DFT results

## AlB$_2$N$_3$ in Fmm2, No. 42
r2SCAN meta-GGA results
computed smallest direct gap: 2.833 eV

## ordered In$_{0.4}$Al$_{0.6}$As in C2, No. 5
HSE06@PBE results
computed smallest direct gap: 1.476 eV

## Al8As7Sb in Pm, +2.4% uniaxial strain along [010]
HSEsol results
computed smallest direct gap: 1.836 eV

## Mg2ZnO3 in P3m1, -0.8% biaxial strain in the (0001) plane
HSE06@PBE results
computed smallest direct gap: 3.837 eV

## ordered Hf$_{0.75}$Ti$_{0.25}$O$_2$ in P$\bar{4}$m2, No. 115
DFT (PBE) results
computed smallest direct gap: 2.283 eV

## cubic CaZrO3 in Pm-3m
DFT (PBE) results
computed smallest direct gap: 3.656 eV

## ordered ZrSe$_{1.5}$Te$_{0.5}$, ultrathin sheet
DFT (PBE) results
computed smallest direct gap: 0.393 eV

## HfSn$_2$GeO$_8$ in Pm, No. 6
PBE+U results
computed smallest direct gap: 2.009 eV